DFT results

[HSE06 on r2SCAN+rVV10 geometries] a free-standing (001) film of 6 cation layers cut from non-polar orthorhombic (Pbcn) ZrO2, indexed on a 5.0 × 5.6 × 5.2 Å cell, with 1 H2O taken up on each face per 28 Å² cell (remark: not checked against measurements; the Pbcn crystal isn't quite a minimum; it may have no barrier to the lower form; sensitive to the arrangement of H; only metastable; the k-mesh can miss a band edge): electron affinity (from the bulk band edge, mean of both faces) = 1.29 eV
[ωB97X-D3(BJ)] gaseous Si(NH2)3(OC(O)(CH3)): dipole moment = 1.30 D
[r2SCAN+rVV10] wurtzite AlN:Be (18.8% of cation sites) with compensating N vacancies (6.25% of N sites), stress-free, one quasi-random Al39Be9N45 cell: volume per cation site = 20.23 Å³, c/a ratio = 1.590, mean internal parameter u = 0.3870
[r2SCAN+rVV10] bare Cu(111), (cyclopentadienyl)tris(dimethylamido)hafnium adsorbed on a full inhibitor layer of 1,2,4-triazole (bound by triazole → C2H2N3* + ½ H2; 5.4 per nm²), less one molecule per cell,, 1.48 nm² cell (remark: the inhibitors move aside, over an unknown barrier): shortest distance from the molecule's Hf to an inhibitor's N = 2.39 Å, height of the precursor's Hf above the undisturbed layer's top heavy atom = 2.5 Å, net Bader charge of the adsorbed molecule = 0.64 e